Computed values

PbCrF<sub>6</sub> in #87 by DFT-PBEsol → formation energy per atom -2.42 eV/atom
Pb4Sn3Se2Te5 in R3m by PET-OMat-S (machine-learned potential) (remark: without LO-TO splitting) → highest phonon wavenumber at q = 0 (without LO–TO splitting) 137 cm-1
CaZrN<sub>2</sub> in #166 by AM05 → atomic volume 13.0 A^3/atom
ZrTeFI in #160, using the ZrTeHI cell parameters by r2SCAN+D3(BJ) → orientationally averaged effective hole mass (harmonic average) 0.512 mₑ, Hill-averaged shear modulus G<sub>H</sub> 23.83 GPa, isotropic Young's modulus in the Voigt–Reuss–Hill (VRH) scheme 63.19 GPa, C11 161.2 GPa, C12 81.81 GPa
ordered Lu<sub>2</sub>Si<sub>1.5</sub>Ge<sub>0.5</sub>O<sub>7</sub> in #166 by DFT (r2SCAN) → atomic volume 10.1 A^3/atom
UNi<sub>4</sub>Al in #216, +3% isotropic strain within the (001) plane by MACE-MPA-0 (machine-learned potential) (remark: without LO-TO splitting) → highest phonon wavenumber at q = 0 (without LO–TO splitting) 322 cm-1
ScRhSn in #62 by MACE-MPA-0 (machine-learned potential) → compression modulus 107 GPa
Y<sub>4</sub>Sb<sub>3</sub>Bi in #47 by DFT-PBEsol → electronic DOS in a window of about ±0.4 eV centered on the Fermi energy 0.155 states/eV per atom, energy relative to the I4/mmm ordering -0.621 meV atom⁻¹
TiTaMo<sub>5</sub> in #42 by EAM (force field) → compression modulus 223 GPa
kyanite (Al<sub>2</sub>SiO<sub>5</sub>) in #2, +3% axial strain in the [010] direction by mBJ → calculated E<sub>g</sub>^dir 7.531 eV [experimental value: unstrained Al2SiO5 (kyanite, P-1): band gap 9.4 eV (300 K, normal-incidence specular reflectance)]
ordered AlP<sub>0.2</sub>Sb<sub>0.8</sub> in #160, +1.5% isotropic strain within the (0001) plane by HSE12 → calculated E<sub>g</sub>^dir 1.096 eV
carbon dioxide in #136 by HSE06+D3 → unit-cell edge length c 4.816 Å, mass per unit volume 1.607 g/cm3, avg. NN distance r<sub>NN</sub> 1.162 Å [experimental value: CO2 (dry ice, Pa-3): density 1.563 g/cm³]
In<sub>2</sub>Ga<sub>2</sub>Te<sub>3</sub>O<sub>3</sub> in #8 by rev-vdW-DF2 → calculated bandgap energy 0.00 eV
VSn4S6Se4 in P3m1 by rVV10 → formation energy per atom -0.46 eV/atom
C<sub>4</sub>H<sub>4</sub>O<sub>2</sub> in #4 by rVV10 → average electron effective mass 1.85 mₑ
HgTe in F-43m, -1% biaxial strain in the (110) plane by B1WC → E(ε) − E(0) 1.784 meV atom⁻¹, mean in-plane normal stress in the tension-positive convention -0.704 GPa